Simulation summary

At the PBEsol level, MgTi (space group No. 67) shows a formation energy of 0.0 eV per atom. At the r2SCAN level, kotulskite (PdTe) (space group P63/mmc) (+1% biaxial strain in the (0001) plane, other dimensions held) (remark: without LO-TO splitting) shows a highest zone-center phonon frequency of 164 cm⁻¹.